Simulation summary

| crystal | symmetry | functional | mixing energy relative to BSb and BP in the F-43m structure [meV/atom] |
|---|---|---|---|
| cubic B4Sb3P | P-43m | LDA | 85.47 |